DFT results

ordered In0.875Ga0.125Se, isolated sheet / GGA-PBEsol (remark: doubtful) / electron affinity χ 4.38 eV
CsKS(100) slab in P4/nmm, t_film = 7.6 Å / HSEsol / electron affinity χ 1.11 eV
In5N2PAs2(100) slab in Imm2, t_film = 5.9 Å / GGA-PBEsol / electron affinity χ 4.41 eV
PbSn2Se2Te(11-20) slab in P3m1, t_film = 8.6 Å / HSE06 / electron affinity χ 3.51 eV
ordered InTe0.5Se0.5 in Cm, isolated sheet, 1 layer thick / r²SCAN+D3(BJ) (remark: doubtful) / electron affinity χ 3.73 eV
Bi2STeI2, isolated sheet / MS-B86bl (remark: doubtful) / electron affinity χ 4.53 eV
RbSrCl2Br(100) slab in P4/mbm, t_film = 11.4 Å / WC / electron affinity χ 2.31 eV
Zr2TiS3Se3, isolated sheet / HISS / electron affinity χ 5.15 eV